First-principles data

- amorphous HfO2 surface with an OH density of 6.7 nm⁻², reaction [C2H3O2]* + HfCp(OMe)3 → OMe* + [C2H3O2]Hf(C5H5)(OMe)2* (HfCp(OMe)3 = (cyclopentadienyl)trimethoxohafnium) at a full inhibitor layer of acetic acid (bound by AcOH + OH* → C2H3O2* + H2O; 6.7 per nm²), less one molecule per cell,, surface cell area 1.19 nm²: HSE06-D3(BJ)//r2SCAN+rVV10 (remark: not checked against measurements; one patch of a glass that a learned potential made) ΔE_rxn (separated reactants → adsorbed products) -1.24 eV
- TiN (100), bare, reaction EtI → I* + C2H5* (EtI = iodoethane), surface cell area 1.16 nm²: rev-vdW-DF2//r2SCAN+rVV10 (remark: not checked against measurements) ΔE_rxn (separated reactants → adsorbed products) -1.73 eV